Computed values

When Hg replacing Al in α-alumina (space group R-3c) (charge +2, spin 1/2, about C1 symmetry, nucleus: O with 3 Al at 1.92 to 2.10 Å and 1 Hg at 2.05 Å, 2.69 Å from the atom with the most spin) is calculated with r²SCAN on HSE06 geometries (remark: in a test radical the isotropic part was over 25% off the all-electron value), the isotropic part of the ¹⁷O hyperfine tensor is -11.9 MHz and the ¹⁷O dipolar hyperfine coupling T (A∥ = a_iso + 2T) is -8.65 MHz.
When In on Hf's site next to Zr on Hf's site in monoclinic HfO2 (space group P21/c) (charge 0, spin 1/2, about C1 symmetry, nucleus: O with 3 Hf at 2.16 to 2.25 Å and 1 In at 2.21 Å, 2.62 Å from the atom with the most spin) is calculated with HSE06, the isotropic part of the ¹⁷O hyperfine tensor is -1.41 MHz, the ¹⁷O dipolar hyperfine coupling T (A∥ = a_iso + 2T) is -3.96 MHz, the C_Q(¹⁷O) is -1.23 MHz, the EFG asymmetry parameter η is 0.04, the net spin within the atom's Voronoi cell is 0.021 electrons and the atomic p spin population ρ_p (PAW sphere) is 0.019 electrons.